Calculated properties

| compound | space group | case | theory | remark | result |
|---|---|---|---|---|---|
| rhombohedral Ga₃ScB₄O₁₂ | R32 | - | DFT (PBE) | doubtful | hole effective mass (harmonic mean over directions) 2.646 m₀ |
| GaAlN2 | Cm | -0.5% uniaxial strain along [010] | DFT-LDA | - | hole effective mass (harmonic mean over directions) 0.623 m₀ |
| zinc-blende AlAs | F-43m | +1.6% biaxial strain in the (110) plane, other dimensions held | r2SCAN meta-GGA | - | hole effective mass (harmonic mean over directions) 0.258 m₀; elastic strain energy 6.498 meV per atom; avg. in-plane stress (+ = tension) 2.809 GPa |
| orthorhombic copper antimony disulfide (CuSbS₂) | Pnma | - | DFT-LDA | - | hole effective mass (harmonic mean over directions) 3.015 m₀ |